crystal & symmetry & system & theory & remark & result \\
\hline
reaction Ru(Cp)* → Ru(cyclo[CCHCHCHCH])* + H* on Ru(10-11) & - & - & harmonic transition-state theory on r2SCAN+rVV10//rev-vdW-DF2 & the same calculation in rev-vdW-DF2 missed its lab check on barriers & 200 °C forward rate constant, log10(k/s⁻¹) 3.8; 300 °C forward rate constant, log10(k/s⁻¹) 5.3; 400 °C forward rate constant, log10(k/s⁻¹) 6.4; common logarithm of the rate constant of the back reaction in s⁻¹ per site, at 300 °C and unit coverages 2.6 \\
aqueous conversion of [Co(NH3)(H2O)5]³⁺ (octahedral, singlet) to [Co(NH3)(H2O)5]³⁺ (octahedral, quintet) & - & - & r2SCAN-D4/SMD//B3LYP-D4 with no outer waters & not checked against measurements & standard Gibbs energy change (ΔG°, 25 °C) 58.1 kJ/mol \\
Cl-covered Si(110) & - & reaction H2(g) + Cl* → H* + HCl(g) (exchange with a surface group; the two bonds swap partners) at a surface Si atom, 1.25 nm² cell & r2SCAN+rVV10 & includes the strain of a crowded layer & d(H–Si) at the TS (bond formed) 1.66 Å; d(H–Cl) at the TS (bond formed) 1.72 Å; TS bond length of the H–H bond that is cleaved 0.89 Å; TS bond length of the Si–Cl bond that is cleaved 2.43 Å; lower limit of the transition-state imaginary frequency 621 cm-1 \\
vapor-phase elimination of atomic H from C$_{3}$H$_{6}$ to give CH$_{3}$CHCH & - & parent molecule: propene & B2GP-PLYP-D3(BJ)//ωB97X-D3(BJ) & not checked against measurements & 0 K bond dissociation energy 4.68 eV \\
H$_{2}$O$_{2}$ + GeHF(SiH$_{3}$)$_{2}$ → H$_{2}$O + GeHF(SiH$_{3}$)(OSiH$_{3}$) (in water) & - & 1 molar in pure water, molecules treated as undissociated, explicit solvent omitted & DLPNO-CCSD(T)/CBS//B3LYP-D4 plus ωB97M-V/SMD solvation & checked against only a few measurements & ΔG$_{rxn}$ at 25 °C -451.8 kJ/mol \\
gaseous Ta(NtBu)(OH)3 & - & name: (tert-butylimido)trihydroxotantalum & binary-encounter-Bethe (BEB) theory on Hartree-Fock orbitals with an ωB97M-V threshold & not checked against measurements; Hartree-Fock's electronic state may differ from DFT's & electron-impact ionisation rate coefficient for Maxwellian electrons at kT = 2 eV 5e-16 m³/s; electron-impact ionisation rate coefficient for Maxwellian electrons at kT = 3 eV 3.8e-15 m³/s; electron-impact ionisation rate coefficient for Maxwellian electrons at kT = 5 eV 2.5e-14 m³/s; electron-impact ionisation rate coefficient for Maxwellian electrons at kT = 10 eV 1.4e-13 m³/s \\
ScAu$_{4}$ intermetallic & #87 & r2SCAN-optimized geometry & LAK & - & areal ballistic conductance for transport normal to the (001) plane 0.422 ×10¹⁵ S/m²; areal ballistic conductance for transport normal to the (100) plane 0.443 ×10¹⁵ S/m²; areal ballistic conductance for transport normal to the (110) plane 0.452 ×10¹⁵ S/m²; areal ballistic conductance for transport normal to the (101) plane 0.452 ×10¹⁵ S/m²; areal ballistic conductance for transport normal to the (111) plane 0.462 ×10¹⁵ S/m² \\
α-cristobalite SiO$_{2}$(101) with 4.9 Q3 silanols (single Si-OH) per nm² & - & reaction O-SiMe3* + SiH2Cl2 → O-SiH2Cl* + SiMe3Cl (inhibitor's displacement; following O-H* + SiMe3(NMe2) → O-SiMe3* + HNMe2; the grafted Si is bonded to one O of the surface), periodic surface cell, 1.63 nm² & transition-state theory on ωB97M-V//r2SCAN+rVV10 with a CCSD(T) cluster correction & not checked against measurements & lg(r/s⁻¹) per free surface site, gas → TS, 1 Torr, 100 °C -28.4; lg(r/s⁻¹) per free surface site, gas → TS, 1 Torr, 200 °C -22.5; lg(r/s⁻¹) per free surface site, gas → TS, 1 Torr, 300 °C -18.7; lg(r/s⁻¹) per free surface site, gas → TS, 1 Torr, 400 °C -16.0; log₁₀ of the first-order rate constant for reaction from the adsorbed state, in s⁻¹, at 100 °C -22.6; log₁₀ of the first-order rate constant for reaction from the adsorbed state, in s⁻¹, at 200 °C -15.6 \\
pristine (110) facet of W & - & ordered monolayer of the alcohol C4H10O (R-OH → RO* + ½ H2, R = butyl), 3.54 molecules per square nanometre, with 1 in the computational cell & rev-vdW-DF2 & this kind of calculation missed its lab check; such changes were mostly too negative & work-function modification Δϕ due to the coating -2.00 eV \\
β-phase Ga$_{2}$O$_{3}$ (C2/m) at a doping level of 1.6×10²¹ cm⁻³ (Sn substituting for 4.17% of the Ga atoms) & - & periodic neutral impurity centers of C$_{1h}$ symmetry, 6 O in the first coordination shell, pristine r2SCAN lattice vectors, non-SOC calculation & r2SCAN & the same calculation in HSE06 missed its lab check & optical (conductivity) effective mass of electrons 0.487 m_0; unscreened free-carrier plasma energy 2.12 eV \\
gaseous Y(SiMe3)3 & - & - & PBE0-D3(BJ) & - & interatomic distance between the central yttrium atom and the silicon atom of the ligand 2.883 Å; intrinsic atomic orbital partial charge on the central yttrium 0.95 e; net atomic charge of the central yttrium atom by Bader partitioning 1.61 e \\
amorphous InGaZnO$_{4}$ quenched at 270 K/ps & - & O atom (bonded to 2 Ga and 1 Zn; 3.68 Å from the defect) at an O vacancy (charge +2; the missing O was bonded to 2 Ga and 1 Zn; nearest metals Ga at 2.1 Å, Ga at 2.7 Å, Zn at 2.7 Å, Ga at 3.4 Å and Zn at 3.9 Å) & LAK on r2SCAN geometries & such values missed their lab check; a learned potential made the glass & C_Q (e²qQ/h) of ¹⁷O 4.08 MHz \\